the gas-phase dissociation Rh(CO)(PH3)⁺ → Rh(PH3) + CO⁺ / ωB97M-V//ωB97X-D3(BJ) (remark: not checked against measurements; a ground state's spin is unsure) / dissociation energy at 0 K 8.71 eV
dissociation of IrClBr⁻ into IrBr and Cl⁻ in the gas phase / ωB97M-V//ωB97X-D3(BJ) (remark: not checked against measurements) / dissociation energy at 0 K 3.40 eV
the gas-phase dissociation SnF4(PH3)⁺ (in loosely held pieces) → SnF4⁺ + PH3 / ωB97M-V//ωB97X-D3(BJ) (remark: not checked against measurements) / dissociation energy at 0 K 4.59 eV
gas-phase dissociation Si(nPr)F3⁻ → Si(nPr)F2 + F⁻ / ωB97M-V//ωB97X-D3(BJ) (remark: not checked against measurements; the ion is at best metastable; a dipole-bound anion wouldn't show in this basis) / dissociation energy at 0 K 2.83 eV